Simulation summary

When Sc2Pd5Pt (space group Pbam) is calculated with r²SCAN, the Sc 3d projected DOS at the Fermi level (states/eV per Sc atom) is 0.38, the Pd 4d projected DOS at the Fermi level (states/eV per Pd atom) is 0.52 and the Pt 5d projected DOS at the Fermi level (states/eV per Pt atom) is 0.70.
We ran r2SCAN+U on CuPd3O6 (space group Cmmm, No. 65) and found that its Cu 3d projected DOS at the Fermi level (states/eV per Cu atom) is 0.013, its Pd 4d projected DOS at the Fermi level (states/eV per Pd atom) is 0.062 and its O 2p projected DOS at the Fermi level (states/eV per O atom) is 0.018.
When MgHf2In (space group P4/mmm, No. 123) is calculated with r²SCAN, the Hf 5d projected DOS at the Fermi level (states/eV per Hf atom) is 1.32, the In 5s projected DOS at the Fermi level (states/eV per In atom) is 0.006 and the In 5p projected DOS at the Fermi level (states/eV per In atom) is 0.32.
When FrAm2Ta3O10 (space group P4/mmm, No. 123) is calculated with r²SCAN, the Am 6d projected DOS at the Fermi level (states/eV per Am atom) is 0.013, the Am 5f projected DOS at the Fermi level (states/eV per Am atom) is 1.63, the Ta 5d projected DOS at the Fermi level (states/eV per Ta atom) is 0.029 and the O 2p projected DOS at the Fermi level (states/eV per O atom) is 0.021.
When Mn3Ga4 (space group C2/m, No. 12) is calculated with r²SCAN, the Mn 3d projected DOS at the Fermi level (states/eV per Mn atom) is 0.72, the Ga 4s projected DOS at the Fermi level (states/eV per Ga atom) is 0.037 and the Ga 4p projected DOS at the Fermi level (states/eV per Ga atom) is 0.22.
When Sc8CoNi2 (space group C2/m, No. 12) is calculated with r²SCAN, the Sc 3d projected DOS at the Fermi level (states/eV per Sc atom) is 0.74, the Co 3d projected DOS at the Fermi level (states/eV per Co atom) is 0.21 and the Ni 3d projected DOS at the Fermi level (states/eV per Ni atom) is 0.31.
When Tb2Ni2Sn (space group Immm, No. 71) is calculated with r²SCAN, the Tb 5d projected DOS at the Fermi level (states/eV per Tb atom) is 0.68, the Ni 3d projected DOS at the Fermi level (states/eV per Ni atom) is 0.50, the Sn 5s projected DOS at the Fermi level (states/eV per Sn atom) is 0.029 and the Sn 5p projected DOS at the Fermi level (states/eV per Sn atom) is 0.41.
We ran r²SCAN on PdIn3Sn (space group C2/m, No. 12) and found that its Pd 4d projected DOS at the Fermi level (states/eV per Pd atom) is 0.13, its In 5s projected DOS at the Fermi level (states/eV per In atom) is 0.096, its In 5p projected DOS at the Fermi level (states/eV per In atom) is 0.33, its Sn 5s projected DOS at the Fermi level (states/eV per Sn atom) is 0.078 and its Sn 5p projected DOS at the Fermi level (states/eV per Sn atom) is 0.42.
When Ca2CuAu4Ge3 (space group P-4m2) is calculated with r²SCAN, the Ca 3d projected DOS at the Fermi level (states/eV per Ca atom) is 0.28, the Cu 3d projected DOS at the Fermi level (states/eV per Cu atom) is 0.097, the Au 5d projected DOS at the Fermi level (states/eV per Au atom) is 0.12, the Ge 4s projected DOS at the Fermi level (states/eV per Ge atom) is 0.057 and the Ge 4p projected DOS at the Fermi level (states/eV per Ge atom) is 0.48.
When Ca3Ag4 (space group R-3, No. 148) is calculated with r²SCAN, the Ca 3d projected DOS at the Fermi level (states/eV per Ca atom) is 0.39 and the Ag 4d projected DOS at the Fermi level (states/eV per Ag atom) is 0.023.
When PdPt4Ag (space group P4/mmm, No. 123) is calculated with r²SCAN, the Pd 4d projected DOS at the Fermi level (states/eV per Pd atom) is 1.63, the Pt 5d projected DOS at the Fermi level (states/eV per Pt atom) is 1.42 and the Ag 4d projected DOS at the Fermi level (states/eV per Ag atom) is 0.14.
When ordered Ta2.5Nb2.5Mo (space group C2/m, No. 12) is calculated with r²SCAN, the Ta 5d projected DOS at the Fermi level (states/eV per Ta atom) is 0.95, the Nb 4d projected DOS at the Fermi level (states/eV per Nb atom) is 1.03 and the Mo 4d projected DOS at the Fermi level (states/eV per Mo atom) is 0.82.
We ran r²SCAN on LaNi2Au3 (space group P6/mmm, No. 191) and found that its La 5d projected DOS at the Fermi level (states/eV per La atom) is 0.44, its La 4f projected DOS at the Fermi level (states/eV per La atom) is 0.048, its Ni 3d projected DOS at the Fermi level (states/eV per Ni atom) is 0.27 and its Au 5d projected DOS at the Fermi level (states/eV per Au atom) is 0.062.
We ran r²SCAN on MnRhPd14 (space group Amm2, No. 38) and found that its Mn 3d projected DOS at the Fermi level (states/eV per Mn atom) is 0.14, its Rh 4d projected DOS at the Fermi level (states/eV per Rh atom) is 1.13 and its Pd 4d projected DOS at the Fermi level (states/eV per Pd atom) is 1.02.
We ran r²SCAN on TiPdBi (space group I4/mmm) and found that its Ti 3d projected DOS at the Fermi level (states/eV per Ti atom) is 0.92, its Pd 4d projected DOS at the Fermi level (states/eV per Pd atom) is 0.29, its Bi 6s projected DOS at the Fermi level (states/eV per Bi atom) is 0.031 and its Bi 6p projected DOS at the Fermi level (states/eV per Bi atom) is 0.44.
We ran r2SCAN+rVV10 on Ga2SnSb (space group I-42d, No. 122) and found that its Ga 4s projected DOS at the Fermi level (states/eV per Ga atom) is 0.022, its Ga 4p projected DOS at the Fermi level (states/eV per Ga atom) is 0.40, its Sn 5s projected DOS at the Fermi level (states/eV per Sn atom) is 0.011, its Sn 5p projected DOS at the Fermi level (states/eV per Sn atom) is 0.81, its Sb 5s projected DOS at the Fermi level (states/eV per Sb atom) is 0.013 and its Sb 5p projected DOS at the Fermi level (states/eV per Sb atom) is 0.38.